{"compound": "monoclinic Zn7Se2Te5", "space_group": "No. 8", "method": "r2SCAN+SOC", "computed largest eigenvalue gap in the neighborhood of the Fermi level [eV]": 0.788, "computed E_gap (HOMO-LUMO) [eV]": 0.788}
{"compound": "In5AlP2As4", "space_group": "P1", "method": "WC", "computed largest eigenvalue gap in the neighborhood of the Fermi level [eV]": 0.255, "computed E_gap (HOMO-LUMO) [eV]": 0.255}
{"compound": "hexagonal BaZnCO3F2", "space_group": "No. 176", "method": "LDA", "computed largest eigenvalue gap in the neighborhood of the Fermi level [eV]": 4.745, "computed E_gap (HOMO-LUMO) [eV]": 4.745}
{"compound": "orthorhombic Cd3Zn2S4Te", "space_group": "No. 44", "system": "point defect Te_Zn (q = 0) (next to 4 S), 30-atom cell", "method": "r2SCAN+D4", "computed largest eigenvalue gap in the neighborhood of the Fermi level [eV]": 1.051, "computed E_gap (HOMO-LUMO) [eV]": 1.051}